Computed values

We ran transition-state theory on r2SCAN+rVV10 (no better than guessing on published processes) on the initial uptake of trimethylaluminium after the inhibitor bis(dimethylamino)dimethylsilane (100 Pa; a layer with a one-molecule gap in each cell wherever it stays) on bare Cu(111) surface relative to amorphous Al2O3 with 7.2 OH nm⁻² (precursor gas at 10 Pa) (remark: this method missed its lab check on sticking probabilities; first steps on ideal surfaces, not a film's selectivity; one patch of a glass that a learned potential made; the limits are for a further step that takes 1 s or no time; the slab has a lower form; this approach missed its lab check on selectivity) and found that its lower bound on the orders of magnitude by which uptake is faster on Cu(111) than on Al2O3 at 150 °C is -2.6 and its log10(uptake rate on Cu(111) / uptake rate on Al2O3) at 150 °C, upper limit is 0.0.